Within PBEsol, gamma-trigermanium tetranitride is found to have a static εr of 15.6. In experiments on Ge3N4 (phase not stated), the static permittivity is 6.5 (film).
Si5GeN8 in I-4 was studied in PBE, where its static εr equals 9.8.